DFT results

Crystal, Symmetry, Case, Method, Remark, Result
tetragonal Cr8Rh(101) surface, "I4/mmm, #139", 8.1 Å thick, HSE, doubtful: it includes the strain energy of another functional's geometry, surface formation energy 3.4 J/m²
monoclinic InGa2P2Sb, "Cm, #8", "neutral In antisite on the Ga site (In_Ga) (next to 2 P and 2 Sb), relative to the pure elements, supercell of 36 atoms", TM, doubtful: it includes the strain energy of another functional's geometry, defect formation enthalpy ΔHf 0.4 eV
monoclinic Y2Pd2Cu3, "C2/m, #12", -, TM, doubtful: it includes the strain energy of another functional's geometry, formation enthalpy -0.4 eV per atom
trigonal La3Se2S, "P-3m1, #164", "neutral La vacancy (V_La) (next to 6 Se), supercell size: 24 atoms", GGA-PBEsol, -, electronic density of states near the Fermi level (within about 0.4 eV) 0.482 states/eV per atom
CaNiAgGe, P4/nmm, "(101) surface, 11.0 Å film", PET-OMat-S (machine-learned potential), -, surface formation energy 0.5 J/m²
monoclinic K2Cd2F2BrCl3, "Pm, #6", -, HSE, -, energy relative to the composition-weighted average of KCdFCl2 and KCdFBr2 in their P21/m forms 2.937 meV/atom
RuP3, P-1, "(001) surface, 3.6 Å film", GGA-PBEsol, -, surface formation energy 1.5 J/m²
triclinic Na3Sr3La3O2F16, "P1, #1", middle dopant–dopant configuration, HISS, doubtful: it includes the strain energy of another functional's geometry, E_int of the pair (< 0 for attraction) 0.004 eV